Task: estimate the r2SCAN+rVV10 result for Ag2HgSnS4 in #121.
Answer: mean atoms-in-molecules (AIM) charge on Ag 0.43 e, mean atoms-in-molecules (AIM) charge on Hg 0.60 e, mean atoms-in-molecules (AIM) charge on Sn 1.58 e and mean atoms-in-molecules (AIM) charge on S -0.76 e